## cubic SrCl2(110) on top of rhombohedral RbSmO2(10-14)
r2SCAN+rVV10 with HSE06 band edges results
remark: 4f levels left out
valence band offset of the film with respect to the substrate: -1.47 eV
conduction band offset of the film with respect to the substrate: 0.291 eV

## γ-Li3PO4(100) on top of monoclinic LuNbO4(110)
r2SCAN+rVV10 with HSE06 band edges results
valence band offset of the film with respect to the substrate: -1.24 eV
conduction band offset of the film with respect to the substrate: 1.52 eV

## F-43m ZnTe(110) on P-62m SrAs(10-10)
r2SCAN+rVV10 with HSE06 band edges results
valence band offset of the film with respect to the substrate: -0.847 eV
conduction band offset of the film with respect to the substrate: 0.616 eV

## α-GaF3(01-12) on top of tetragonal ZnP2(001)
r2SCAN+rVV10 with HSE06 band edges results
valence band offset of the film with respect to the substrate: -5.20 eV
conduction band offset of the film with respect to the substrate: 0.436 eV

## Fm-3m NaF(100) on P4/nmm BaHI(001)
r2SCAN+rVV10 with HSE06 band edges results
valence band offset of the film with respect to the substrate: -2.31 eV
conduction band offset of the film with respect to the substrate: 3.03 eV

## hexagonal Si3N4(10-10) on top of orthorhombic Sb2S3(100)
r2SCAN+rVV10 with HSE06 band edges results
valence band offset of the film with respect to the substrate: -0.344 eV
conduction band offset of the film with respect to the substrate: 3.66 eV

## cubic NaCl(110) on top of orthorhombic BaPdS2(010), fit 2
r2SCAN+rVV10 with HSE06 band edges results
valence band offset of the film with respect to the substrate: -2.89 eV
conduction band offset of the film with respect to the substrate: 2.60 eV

## Fm-3m YN(100) on F-43m BN(110)
r2SCAN+rVV10 with HSE06 band edges results
valence band offset of the film with respect to the substrate: 1.34 eV
conduction band offset of the film with respect to the substrate: -3.39 eV

## Fm-3m SrF2(111) on F-43m BeS(100), fit 3
r2SCAN+rVV10 with HSE06 band edges results
valence band offset of the film with respect to the substrate: -4.73 eV
conduction band offset of the film with respect to the substrate: 0.267 eV

## cubic K2Se(111) on top of cubic BaS(100)
r2SCAN+rVV10 with HSE06 band edges results
valence band offset of the film with respect to the substrate: 0.269 eV
conduction band offset of the film with respect to the substrate: 0.165 eV

## zircon-type HfSiO4(100) on top of cubic Si(111)
r2SCAN+rVV10 with HSE06 band edges results
valence band offset of the film with respect to the substrate: -5.05 eV
conduction band offset of the film with respect to the substrate: 1.13 eV

## cubic AlAs(110) on top of zinc-blende BN(110)
r2SCAN+rVV10 with HSE06 band edges results
valence band offset of the film with respect to the substrate: 1.85 eV
conduction band offset of the film with respect to the substrate: -1.96 eV